Calculated properties

## As4 Ge1 V1 Zn2 (space group No. 121)
MACE-MPA-0 (machine-learned potential) results
remark: not the ground state
second-order elastic constant C44: 21.54 GPa
Poisson's ratio from the Hill-averaged bulk and shear moduli: 0.352
aggregate compressional wave velocity VP: 4.137 km s⁻¹
vt (polycrystal): 1.976 km s⁻¹
Debye temperature derived from elastic moduli: 231.6 K

## Cu1 Sc1 Ti1 (space group No. 129)
PET-OMat-S (machine-learned potential) results
second-order elastic constant C44: 54.37 GPa
Poisson's ratio from the Hill-averaged bulk and shear moduli: 0.300
aggregate compressional wave velocity VP: 5.457 km s⁻¹
vt (polycrystal): 2.919 km s⁻¹
Debye temperature derived from elastic moduli: 374.0 K

## Nb4MgC2As (space group P-6m2)
PET-OMAD-S (machine-learned potential) results
second-order elastic constant C44: 85.85 GPa
Poisson's ratio from the Hill-averaged bulk and shear moduli: 0.247
aggregate compressional wave velocity VP: 5.987 km s⁻¹
vt (polycrystal): 3.469 km s⁻¹
Debye temperature derived from elastic moduli: 465.8 K

## Bi1 Ca1 O6 P1 (space group No. 149)
SevenNet-0 (machine-learned potential) results
second-order elastic constant C44: 37.75 GPa
Poisson's ratio from the Hill-averaged bulk and shear moduli: 0.317
aggregate compressional wave velocity VP: 5.563 km s⁻¹
vt (polycrystal): 2.879 km s⁻¹
Debye temperature derived from elastic moduli: 409.7 K

## KBaAs (space group P-62m), on the lattice of KBaSb
GGA-PBEsol results
second-order elastic constant C44: 6.60 GPa

## Cu1 Sb3 Ti2 (space group No. 115), in the CuTa2Sb3 lattice
PET-OMAD-S (machine-learned potential) results
second-order elastic constant C44: 45.88 GPa
Poisson's ratio from the Hill-averaged bulk and shear moduli: 0.310
aggregate compressional wave velocity VP: 4.449 km s⁻¹
vt (polycrystal): 2.333 km s⁻¹
Debye temperature derived from elastic moduli: 290.0 K

## Ir8 W1 (space group No. 139)
PET-OMat-S (machine-learned potential) results
second-order elastic constant C44: 251.6 GPa
Poisson's ratio from the Hill-averaged bulk and shear moduli: 0.242
aggregate compressional wave velocity VP: 5.250 km s⁻¹
vt (polycrystal): 3.064 km s⁻¹
Debye temperature derived from elastic moduli: 413.2 K

## Pd2Sn3 (space group P-3m1)
MACE-MPA-0 (machine-learned potential) results
second-order elastic constant C44: 18.65 GPa
Poisson's ratio from the Hill-averaged bulk and shear moduli: 0.414
aggregate compressional wave velocity VP: 3.257 km s⁻¹
vt (polycrystal): 1.246 km s⁻¹
Debye temperature derived from elastic moduli: 150.3 K

## ordered InAs0.25Sb0.75 (space group No. 121)
PET-OMat-S (machine-learned potential) results
second-order elastic constant C44: 26.06 GPa
Poisson's ratio from the Hill-averaged bulk and shear moduli: 0.286
HV (empirical estimate): 2.840 GPa
aggregate compressional wave velocity VP: 3.418 km s⁻¹
vt (polycrystal): 1.870 km s⁻¹
Debye temperature derived from elastic moduli: 190.3 K

## I1 Na1 O6 Pt1 (space group No. 149)
MACE-MPA-0 (machine-learned potential) results
second-order elastic constant C44: 15.41 GPa
Poisson's ratio from the Hill-averaged bulk and shear moduli: 0.245
aggregate compressional wave velocity VP: 3.752 km s⁻¹
vt (polycrystal): 2.181 km s⁻¹
Debye temperature derived from elastic moduli: 299.4 K

## Bi1 Rh4 Zn3 (space group No. 139)
PET-MAD-S 1.6 (machine-learned potential) results
second-order elastic constant C44: 64.62 GPa
Poisson's ratio from the Hill-averaged bulk and shear moduli: 0.328
aggregate compressional wave velocity VP: 4.591 km s⁻¹
vt (polycrystal): 2.321 km s⁻¹
Debye temperature derived from elastic moduli: 316.4 K

## Fe2Ir5Ni2Si (space group P4/mmm)
PET-OMat-S (machine-learned potential) results
second-order elastic constant C44: 142.1 GPa
Poisson's ratio from the Hill-averaged bulk and shear moduli: 0.280
aggregate compressional wave velocity VP: 4.801 km s⁻¹
vt (polycrystal): 2.654 km s⁻¹
Debye temperature derived from elastic moduli: 373.9 K